Calculated properties

| Crystal | Symmetry | System | Functional | Remark | Formation energy [eV/atom] |
|---|---|---|---|---|---|
| triclinic CrPtF$_{6}$ | P-1 | ferromagnetic | HSE06 | doubtful: it includes the strain energy of another functional's geometry | -2.11 |